Calculated properties

We ran DFT-HSE06 on Cu2Bi2HfO4SeS (Cmcm) and found that its calculated band gap is 1.34 eV.

When CoNiCuAl2 (P3m1) (at 3 GPa) is calculated with PBEsol+DMFT, the largest lasting moment of a d shell in the paramagnet is 0.195 μB, the largest instantaneous moment of a d shell is 1.359 μB and the mass enhancement of the quasiparticles is 1.308.

When Fr3HCl2 (P-3m1) is calculated with HSE06+BSE, the binding energy of the lowest direct exciton is 1.022 eV, the energy of the lowest bright exciton is 2.929 eV and the refractive index at 589 nm with excitons is 1.880.

We ran DFT-r2SCAN on OsTlBr6 (R-3m) and found that its lattice constant a is 10.23 Å, its lattice constant c is 8.520 Å, its density is 5.638 g/cm³, its mean distance to the nearest neighbour is 2.591 Å, its shortest distance from Br to its first shell of neighbours is 2.466 Å and its longest distance from Br to its first shell of neighbours is 2.466 Å.

When C6N4 (Pm-3m) is calculated with MACE-MPA-0+D3(BJ) (machine-learned potential), the volume is 6.5 Å³ per atom.

We ran r2SCAN+D3(BJ) on Pd5SnTe2 (I4/mmm) (-1% biaxial strain in the (001) plane) and found that its strain normal to the (001) plane is 0.965 %.

We ran MACE-MPA-0 (machine-learned potential) on Ba2ZnMoO6 (Fm-3m) and found that its shear modulus (Hill average) is 45.22 GPa, its Young's modulus (Hill average) is 119.4 GPa, its elastic constant C11 is 142.6 GPa, its elastic constant C12 is 94.60 GPa, its elastic constant C44 is 69.03 GPa and its Poisson's ratio (Hill average) is 0.320.

We ran DFT-r2SCAN on L12 PdCu3 (Pm-3m) (+0.75% uniaxial strain along [110]) and found that its density is 9.897 g/cm³, its mean distance to the nearest neighbour is 2.599 Å, its shortest distance from Pd to its first shell of neighbours is 2.599 Å, its longest distance from Pd to its first shell of neighbours is 2.620 Å and its mean transverse strain is -0.250 %.

We ran SevenNet-l3i5 (machine-learned potential) on SrCaLa4O8 (Amm2) and found that its energy of formation is -3.17 eV per atom.

When C5H6IN3O2 (P212121) (at 2 GPa) is calculated with DFT (LDA), the mean electron mass is 3.44 electron masses.

We ran DFT-HSE06 on Be2CuAlTe4 (I-42m) and found that its volume is 24.9 Å³ per atom.

We ran DFT-r2SCAN on Tl4CdHgSi2S8 (P-42m) (remark: doubtful) and found that its extinction coefficient at 589 nm is 0.076.